Calculated properties

amorphous HfO2 with 6.7 OH per nm², full inhibitor layer of CF3C2H4SH (bound by CF3C2H4SH + OH* → C3H4SF3* + H2O), 1.19 nm² cell, 3.3 molecules per nm² by r²SCAN+rVV10 (remark: one patch of a glass that a learned potential made) → diameter of the largest gap after removing the most weakly bound molecule 4.0 Å, surface coverage θ from the molecules' van der Waals radii 0.89, D_max of the openings in the layer 1.5 Å, average adsorbate height above the surface (to the top atom of each molecule) 3.5 Å
TiN(100) (clean surface), reaction [CH3O3S]* + MoCl5 → Cl* + [CH3O3S]MoCl4* at a full inhibitor layer of methanesulfonic acid (bound by MeSO3H → CH3SO3* + ½ H2; 5.6 per nm²), less one molecule per cell,, simulation cell cross-section 1.78 nm² by optB88-vdW//r²SCAN+rVV10 (remark: not checked against measurements; from a constrained structure, not a true saddle; the adsorbed precursor is ionized, so this holds only at about one per cell) → transition-state energy relative to the adsorbed state 4.06 eV